Simulation summary

Compound	Symmetry	System	Method	Remark	Result
monoclinic AsGa3PSb	Cm	-	PET-OMAD-S (machine-learned potential)	-	bulk modulus 61 GPa
cubic ordered Mg0.25Zn0.75O	P-43m	uniaxial strain ε = -1.5% along [001]	rigid-ion Morse (force field)	-	volume 11.7 Å³/atom
trigonal AuCu2In2	P3m1	-	r²SCAN	-	resistivity at 300 K 8.2 μΩ cm
rhombohedral Mg2Pb2S5Sn	R3m	4 GPa	r2SCANh	-	calculated band gap 0.63 eV
tetragonal Al2BiP	I-42d	uniaxial strain ε = -3% along [001]	r²SCAN	-	volume 25.3 Å³/atom
rhombohedral Ag6N2O6SSe	R3	-	GGA-PBEsol	doubtful	mean electronic relative permittivity 5.652; long-wavelength refractive index (mean over directions) 2.377
KMgRhCl6	P312	on the lattice of RbMgRhCl6	r²SCAN	-	calculated band gap 2.25 eV
Fr5HF4	I4/m	-	GGA-PBEsol	-	volume 28.9 Å³/atom
tetragonal ordered La2YSn0.5Si0.5C	I4/mmm	-	GGA-PBEsol	-	calculated band gap 0.00 eV
cubic AsRuTa	F-43m	-	GGA-PBEsol	without LO-TO splitting	highest zone-center phonon 247 cm-1
rhombohedral ordered In0.5Al0.5Sb	R3m	lattice fixed to that of InGaSb2	r²SCAN	-	lowest optical phonon at the zone centre (negative if imaginary) 31.04 cm⁻¹
orthorhombic silver dicyanamide	Cmcm	-	HSE06+D3	-	calculated band gap 4.31 eV
trigonal BaLaNi2P2	P-3m1	lattice fixed to that of BaLaNi2As2	HSE	-	calculated band gap 0.00 eV
HgCd3SeTe3	P3m1	-	HSE	-	calculated smallest direct gap 0.726 eV
trigonal ordered Hg0.375Zn0.625S0.625Se0.375	P3m1	biaxially strained by +2.4% in the (0001) plane	SCAN0	-	calculated band gap 1.65 eV
orthorhombic MoSi2Ta3	Fmm2	-	vdW-DF3-opt2	-	density of states within about 0.2 eV of the Fermi level 0.799 states/eV per atom